Compound	Space group	Theory	Result
YTe<sub>7</sub> (yttrium telluride)	#221	r2SCAN	calculated density 6.22 g cm⁻³; E<sub>hull</sub> (compound itself excluded from the hull) 237 meV/atom; cohesive energy E<sub>c</sub> 2.79 eV/atom; DOS at the Fermi level 0.55 per eV per atom
K<sub>2</sub>TlTe<sub>6</sub> (potassium thallium telluride)	#139	r2SCAN+rVV10	calculated density 5.23 g cm⁻³; E<sub>hull</sub> (compound itself excluded from the hull) 52 meV/atom; cohesive energy E<sub>c</sub> 2.63 eV/atom; DOS at the Fermi level 0.30 per eV per atom
SrNiAsH<sub>2</sub>	#194	r2SCAN	calculated density 5.50 g cm⁻³; E<sub>hull</sub> (compound itself excluded from the hull) -19 meV/atom; cohesive energy E<sub>c</sub> 3.42 eV/atom; DOS at the Fermi level 0.26 per eV per atom
Li<sub>6</sub>PCl<sub>3</sub>	#156	PBE	calculated density 1.55 g cm⁻³; E<sub>hull</sub> (compound itself excluded from the hull) 43 meV/atom; cohesive energy E<sub>c</sub> 3.11 eV/atom
ZnNi<sub>3</sub>O<sub>6</sub> (zinc nickel oxide)	#146	r2SCAN+U	calculated density 6.08 g cm⁻³; E<sub>hull</sub> (compound itself excluded from the hull) 68 meV/atom
CsCuCdS<sub>2</sub> (cesium copper cadmium sulfide)	#156	r2SCAN+rVV10	calculated density 5.07 g cm⁻³; cohesive energy E<sub>c</sub> 3.30 eV/atom
Ca-Tl-Pb compound CaTl<sub>2</sub>Pb	#123	r2SCAN	calculated density 9.50 g cm⁻³; E<sub>hull</sub> (compound itself excluded from the hull) 6 meV/atom; cohesive energy E<sub>c</sub> 2.59 eV/atom; DOS at the Fermi level 0.56 per eV per atom
CsSb2I7	Fmm2	r2SCAN+rVV10	calculated density 4.80 g cm⁻³; E<sub>hull</sub> (compound itself excluded from the hull) 65 meV/atom; cohesive energy E<sub>c</sub> 2.27 eV/atom